Computed values

PET-MAD-S 1.6 (machine-learned potential) run on (001)-oriented Sc₂Pd₂Ga surface (Immm, No. 71), 11.5 Å thin film finished: E_surf = 1.50 J/m^2
r2SCAN+rVV10 run on (010)-oriented ZrCoSi surface (Pnma, No. 62), 5.7 Å thin film finished: E_surf = 2.73 J/m^2
DFT-HSE06 run on (0001)-oriented Mg₄In₃ surface (P6₃/m, No. 176), 10.6 Å thin film (remark: doubtful: it includes the strain energy of another functional's geometry) finished: E_surf = 0.40 J/m^2
PET-OMat-S (machine-learned potential) run on (100)-oriented Pb₃Sn₂S₄Se surface (I4mm, No. 107), 6.2 Å thin film finished: E_surf = 0.40 J/m^2